First-principles data

* lutetium-doped AlN, hexagonal BN-like polymorph with planarity enforced, 8.33% cation-site doping, epitaxial constraint: wurtzite-phase (0001), biaxial strain -1%, single quasirandom configuration, Al₄₄Lu₄N₄₈: HSE06 on r2SCAN+rVV10 geometries (remark: this method missed its lab check) calculated band gap (counting any defect levels) 4.0 eV
* anatase TiO2 with 1 Lu for Ti and 1 interstitial H in 8 formula units, lowest arrangement found, stress-free, space group Cm: HSE06 on r2SCAN+rVV10 geometries (remark: not checked against measurements; 4f levels left out) calculated band gap 3.7 eV
* polar orthorhombic (Pca21) Hf0.5Zr0.5O2 with Y on 12.5% of the cation sites, Ge on 6.25% of the cation sites and compensating vacancies on 3.12% of the O sites, stress-free, one quasi-random Hf13Zr13Y4Ge2O62 cell: HSE06 (remark: not checked against measurements) calculated band gap (counting any defect levels) 5.4 eV
* perovskite polymorph of KNbO₃, Cm-symmetry film with -1% equibiaxial strain in the (001) plane: HSE06 on r2SCAN+rVV10 geometries (remark: not checked against measurements; functionals give different space groups) calculated band gap 3.2 eV
* Ca+Ta co-substituted GaN in the zinc blende structure (cation site fractions: Ca 16.7%, Ta 8.33%), σ = 0, single SQS configuration, Ga₃₆Ca₈Ta₄N₄₈: HSE06 on r2SCAN+rVV10 geometries (remark: this method missed its lab check) calculated band gap (counting any defect levels) 1.8 eV
* Hf₀.₅Zr₀.₅O₂ in the polar orthorhombic Pca2_1 structure with W replacing 12.5% of the cations and 6.25% of the cation sites left empty for charge compensation, σ = 0, single SQS configuration, Zr₁₄Hf₁₂W₄O₆₄: PBEsol (remark: not checked against measurements; the polar phase is strongly distorted) calculated band gap (counting any defect levels) 2.5 eV
* Hf₀.₅Zr₀.₅O₂ (Pca2₁) doped with Ti at 6.25% of the cation sublattice, (001) film, -2% biaxial strain, one Hf₁₅Zr₁₅Ti₂O₆₄ SQS, lowest-barrier unconstrained switching path found, 32 f.u.: HSE06 on r2SCAN+rVV10 geometries calculated band gap (at the transition state) 4.7 eV
* NaCl-type Zn₀.₆₇Mg₀.₃₃O with Ge on 2.08% of cation sites, compensated by 2.08% cation-site vacancies, σ = 0, single SQS configuration, Zn₃₀Mg₁₆GeO₄₈: HSE06 on r2SCAN+rVV10 geometries (remark: this method missed its lab check) calculated band gap (counting any defect levels) 3.5 eV
* wurtzite-structure AlN with 8.33% of its cation sites occupied by Sc, ε = -3% (biaxial), (0001) film, Al₄₄Sc₄N₄₈ SQS supercell, collective wurtzite-to-wurtzite inversion via the layered-hexagonal geometry: HSE06 on r2SCAN+rVV10 geometries calculated band gap (at the transition state) 4.0 eV
* vacancy-compensated Ca-doped zinc-blende Al₀.₆₇Sc₀.₃₃N (6.25% of cation sites substituted, 2.08% of N sites vacant), σ = 0, single SQS configuration, Al₂₉Sc₁₆Ca₃N₄₇: HSE06 on r2SCAN+rVV10 geometries (remark: this method missed its lab check) calculated band gap (counting any defect levels) 2.4 eV
* vacancy-compensated Be-doped Hf₀.₅Zr₀.₅O₂ (monoclinic, P21/c) with 6.25% Be on cation sites and 3.12% vacancies on O sites, σ = 0, single SQS configuration, Hf₁₅Zr₁₅Be₂O₆₂: HSE06 on r2SCAN+rVV10 geometries (remark: not checked against measurements) calculated band gap (counting any defect levels) 5.3 eV
* polar orthorhombic (Pca2_1) HfO₂, Al on 6.25% of cation sites, Y on 6.25% of cation sites, compensating O vacancies on 3.12% of O sites, σ = 0, single SQS configuration, Hf₂₈Al₂Y₂O₆₂: HSE06 on r2SCAN+rVV10 geometries (remark: not checked against measurements; the polar phase is strongly distorted) calculated band gap (counting any defect levels) 5.8 eV
* 4-layer MoSe₂ with AbA BcB CaC AbA stacking, atomic planes listed from the bottom, A/B/C for anions and a/b/c for cations: optB86b-vdW (remark: not checked against measurements) calculated band gap 1.0 eV
* anatase-type TiO₂ with Ti-site co-doping by 1 Gd and 1 Ta per 8 formula units, lowest-energy configuration found, zero stress, space group P1: DD-PBE0 on r2SCAN+rVV10 geometries (remark: not checked against measurements; 4f levels left out) calculated band gap 3.7 eV
* vacancy-compensated Yb-doped ZrO₂ (monoclinic, P21/c) with 18.8% Yb on cation sites and 4.69% vacancies on O sites, σ = 0, single SQS configuration, Zr₂₆Yb₆O₆₁: HSE06 on r2SCAN+rVV10 geometries (remark: not checked against measurements; the monoclinic phase is strongly distorted; 4f levels left out) calculated band gap (counting any defect levels) 5.3 eV
* monoclinic P21/c HfO₂ with uncompensated V_O on 3.12% of the O sites, sharing the in-plane lattice of the polar phase's (001) film at 0% biaxial strain, in the orientation where its own energy is lowest, Hf₃₂O₆₂ computational cell: HSE06 on r2SCAN+rVV10 geometries (remark: not checked against measurements) calculated band gap (counting any defect levels) 2.0 eV
* vacancy-compensated Ca-doped HfO₂ in the antipolar Pbca structure, 3.12% Ca on cation sites, 1.56% V_O on O sites, εxx = εyy = +2% referred to the polar phase's (111) plane, this phase's own lowest-energy orientation, one SQS realization, Hf₃₁CaO₆₃: LDA (remark: not checked against measurements) calculated band gap (counting any defect levels) 3.8 eV
* vacancy-compensated Al-doped Pca2₁ ZrO₂, Al on 6.25% of cation sites and vacancies on 1.56% of O sites, (001) film, +1% biaxial strain, one Zr₃₀Al₂O₆₃ SQS, lowest-barrier unconstrained switching path found, 32 f.u.: HSE06 on r2SCAN+rVV10 geometries calculated band gap (at the transition state) 5.1 eV
* non-polar orthorhombic (Pbcn) HfO2 with In on 3.12% of the cation sites and Ta on 3.12% of the cation sites, stress-free, one quasi-random Hf30InTaO64 cell: PBEsol (remark: not checked against measurements) calculated band gap (counting any defect levels) 4.3 eV
* Si-doped tetragonal HfO₂ (P42/nmc) with 6.25% of the cation sites substituted, εxx = εyy = 0% referred to the polar phase's (001) plane, this phase's own lowest-energy orientation, one SQS realization, Hf₃₀Si₂O₆₄: HSE06 on r2SCAN+rVV10 geometries (remark: not checked against measurements; the tetragonal cell is distorted, and is tetragonal only on average) calculated band gap (counting any defect levels) 6.3 eV
* polar Pca2₁ phase of ZrO₂ with 3.12 cat.% Gd and 3.12 cat.% Ta, σ = 0, single SQS configuration, Zr₃₀GdTaO₆₄: PBEsol (remark: not checked against measurements; 4f levels left out) calculated band gap (counting any defect levels) 3.6 eV
* rutile TiO2 with 1 Ga for Ti and 1 Cl for O in 8 formula units, lowest arrangement found, stress-free, space group Cm: DD-PBE0 on r2SCAN+rVV10 geometries (remark: not checked against measurements) calculated band gap 3.5 eV
* beta-PdCl2 (R-3): rev-vdW-DF2 (remark: has imaginary modes; on a k-mesh that can miss the band edges) calculated band gap 1.2 eV
* rock salt Al0.67Sc0.33N with Hf on 18.8% of the cation sites and compensating vacancies on 6.25% of the cation sites, stress-free, one quasi-random Al20Sc16Hf9N48 cell: LDA (remark: the same calculation in HSE06 missed its lab check) calculated band gap (counting any defect levels) 0.3 eV